Pb3Cd2MgO6 in Imm2, #44 | r²SCAN+rVV10 (remark: doubtful: the cell and its end members may not have kept one structure) | mixing enthalpy with respect to P4mm CdPbO2 and P4mm MgPbO2 19.88 meV per atom